At the r²SCAN on r²SCAN+rVV10 geometries level, a free-standing (100) film of 8 cation layers cut from tetragonal (P42/nmc) Hf0.5Zr0.5O2 (indexed on a 3.6 × 3.6 × 5.2 Å cell, Hf and Zr in alternate planes, with 3 H2O taken up on each face per 37 Å² cell) (remark: not checked against measurements) shows an energy of the uncleaved crystal above the bulk monoclinic phase (space group P21/c) of 113.7 meV per cation.